Calculated properties

Si-doped InAs (F-43m, 2.8×10²⁰ cm⁻³, 1.56% of As sites substituted), periodic array of neutral dopants, at the undoped r2SCAN+rVV10 lattice, no spin-orbit coupling
functional: LAK on r2SCAN geometries
remark: not checked against measurements
Ω_cell × rms hole–dopant matrix element Mkk′ for k and k′ 0.45 Å⁻¹ apart at 0.17 eV from the band edge: 65 eV Å³

a-SiO2 with a surface OH coverage of 4.1 per nm², bis(acetylacetonato)dicarbonylruthenium adsorbed on a full inhibitor layer of (dimethylamino)trimethylsilane (bound by SiMe3(NMe2) + H* → SiC3H9* + C2H7N; 2.8 per nm²), 1.45 nm² cell
functional: transition-state theory on rev-vdW-DF2//r2SCAN+rVV10
remark: not checked against measurements; one patch of a glass that a learned potential made; the slab has a lower form; with estimated vibrations
Arrhenius activation energy Ea,des for desorption of the intact molecule, T = 250 °C: 0.63 eV
log10[k_des,mol (s⁻¹)] at 150 °C: 11.2
log10[k_des,mol (s⁻¹)] at 250 °C: 12.6

Ir deposition on an Ir(111) substrate by thermal ALD with sequential exposures to IrCl(CO)3 and then O2, doses: 10 Pa for 2 s then 100 Pa for 10 s, with 5 s purges
functional: a mean-field microkinetic model on r2SCAN+rVV10//rev-vdW-DF2 (worse than guessing on published processes)
remark: this model missed its lab check; the model has no sink for the precursor's carbon, so any that stays limits growth; no growth of Ir; that may be false, as this functional puts deposition too far uphill
net number of Ir atoms deposited per unit area per cycle at 200 °C: 0.019 atoms/nm²

N2O on monoclinic HfO2(001) after fluorination to 7.6 bridging F per square nanometre, coverage 0.95 per nm², intact
functional: ωB97M-V//r2SCAN+rVV10
remark: not checked against measurements; one of several forms of this termination; the surface is metastable, as it has a lower form
E_ads (negative for stable adsorption): -0.66 eV

O vacancy in an W(110)–a-SiO2–W(110) sandwich containing 1.8 surplus O atoms per nm², 3.9 Å from the electrode's outer plane at interface 1, in the amorphous SiO2, at a site bonded to 2 Si, 8.8×10¹³ per cm²
functional: DFT-r2SCAN
remark: one site in one model; not checked against measurements
defect formation energy at the electrode Fermi level, referenced to O2 molecules: 4.93 eV
energy cost of moving oxygen from this site to an interstitial site deep in the electrode (negative when favourable): 5.34 eV
energy to move O from this site to the nearer interface (negative if favorable): 0.69 eV

(100) silicon with a 2×1 dimer reconstruction and every dimer atom singly H-terminated, etch step (*Si)2(*SiH)SiH + HCl(g) → (*Si)2SiHCl + *SiH2 (HCl breaking the Si-Si dimer bond; doped with As; As in place of a subsurface Si, two bonds from the site), 1.18 nm² cell
functional: r2SCAN+rVV10
remark: a state is metallic, and so sensitive to the k-mesh; for very heavy doping, and the dopant's effect is uncertain by about 0.1 eV
zero-point energy difference, product minus isolated reactants: 0.07 eV

gas-phase dissociation ZnEtBr → ZnEt + Br
functional: PBE0-D3(BJ)//ωB97X-D3(BJ)
remark: not checked against measurements
dissociation energy at 0 K: 4.04 eV

O interstitial in amorphous InGaZnO4, at a site where it rests at charge 0 as a peroxide ion, with O bonded to Zn at 1.97 Å, Zn at 2.02 Å, In at 2.52 Å, and O bonded to Ga at 1.92 Å, In at 2.23 Å, Fermi level at the conduction band minimum, against ½O2
functional: DFT-r2SCAN
remark: a learned potential made the glass; not checked against measurements, and a related check on crystals missed; a single hole may be bound too weakly; one site in one model; a lower form of another sort isn't counted
ΔEf (charge -1): 0.39 eV

PtSi in Pnma, (101) surface, outer planes as cut: Pt/Pt/Pt2/Si at depths of 0.0/0.1/1.6/1.8 Å, axes: 5.7 × 3.6 × 6.0 Å
functional: RPBE//rev-vdW-DF2
remark: not checked against measurements
E_surf (at mid-range chemical potentials): 2.21 J/m²

single Br_Al defect in the first atomic layer of RhAl(110) (Al/Rh termination), Br relaxes off the site
functional: BEEF-vdW on rescaled rev-vdW-DF2 geometries
remark: the same calculation in rev-vdW-DF2 missed its lab check on pure metals
formation energy of substitutional Br on the Al site relative to HBr(g) − 1/2 H2(g) and Al(s): 0.98 eV
energy of the impurity at this site relative to the same kind of site 4.3 Å deep (negative means more stable here): -5.10 eV

amorphous Si2N2O with 1.7 NH2, 3.4 OH and 3.4 NH per nm², surface N atom (bonded to H and 2 Si; 1.9 Å below the surface's top heavy atom; one of 3 alike)
functional: r2SCAN ΔSCF on r2SCAN+rVV10 geometries
remark: its lab check passed, but had no case like this; one small patch, and a learned potential made the glass; the surface is metastable, as it has a lower form
N 1s ionization potential (IP, relative to vacuum, aligned to one experimental line): 402.54 eV
N 1s binding energy shift relative to the substrate peak: 0.34 eV
initial-state term of ΔEB(N 1s) relative to the substrate line: -0.02 eV
core-hole screening contribution to the N 1s BE shift relative to the substrate signal: 0.36 eV

NiAl(100) slab with Al termination and an adsorbed layer of Al atoms, 1.0 nm² cell
functional: r2SCAN+rVV10//rev-vdW-DF2
remark: not checked against measurements
E_form per adsorbate (mean, 1.0 nm⁻², μ_Al = bulk Al): -0.50 eV
E_form per adsorbate (mean, 4.0 nm⁻², μ_Al = bulk Al): -0.40 eV
E_form per adsorbate (mean, 6.0 nm⁻², μ_Al = bulk Al): -0.28 eV
E_form per adsorbate (mean, 8.0 nm⁻², μ_Al = bulk Al): -0.22 eV
E_form per adsorbate (mean, 12.1 nm⁻², μ_Al = bulk Al): -0.12 eV
E_form per adsorbate (mean, 14.1 nm⁻², μ_Al = bulk Al): -0.11 eV

(100) germanium with a 2×1 dimer reconstruction and every dimer atom singly H-terminated, etch step (*Ge)GeF3 + HF(g) + H2O(g) → *GeH + GeF4(g) + H2O(g) (HF breaking the last Ge-Ge back bond, with H2O as the proton's relay; once the site has reacted with 2 HF), 1.28 nm² cell
functional: r2SCAN+rVV10
remark: this method missed its lab check on barriers
activation energy from the adsorbed state: 2.09 eV
barrier height relative to the separated reactants: 1.02 eV

zinc blende aluminum phosphide in F-43m, #216, Cu in an interstitial position, charge +1, no free-carrier scattering, 1e20 defects/cm³
functional: PBEsol (partly with r2SCAN force constants) + T-matrix and Boltzmann transport
remark: the same calculation in r2SCAN missed its lab check on dopants that give free carriers; the defect's scattering is probably a little low
mean defect-induced phonon scattering rate at 1 THz: 0.34 ns⁻¹
mean defect-induced phonon scattering rate at 1.5 THz: 3.4 ns⁻¹
mean defect-induced phonon scattering rate at 2 THz: 46 ns⁻¹
mean defect-induced phonon scattering rate at 3 THz: 78 ns⁻¹
mean defect-induced phonon scattering rate at 4 THz: 80 ns⁻¹
mean defect-induced phonon scattering rate at 6 THz: 79 ns⁻¹

clean Cu(100), ordered monolayer of the phosphonic acid C12H27O3P (R-PO(OH)2 → RPO3H* + ½ H2, R = dodecyl), 4.51 molecules per nm², 2 per cell
functional: rev-vdW-DF2
remark: not checked against measurements
energy change per molecule on reaction of the gas with the uncoated surface (negative if energy is released): -2.68 eV
grafting energy per unit area from the vapour onto the ungrafted surface (negative = favourable): -12.1 eV/nm²
substrate work function before coating: 4.81 eV

missing O atom near the interface of amorphous HfO2 with amorphous InGaZn4O7, 0.2 Å into the amorphous HfO2 from interface 1, total charge +1, reaction: H in the O vacancy → the vacancy + H on a nearby anion
functional: HISS + transition-state theory with a kT/h prefactor
remark: one path at one site in one model; not checked against measurements
log10 of the forward rate constant (s⁻¹) from the ZPE-corrected barrier at 125 °C: -17.7
log10 of the forward rate constant (s⁻¹) from the ZPE-corrected barrier at 400 °C: -5.0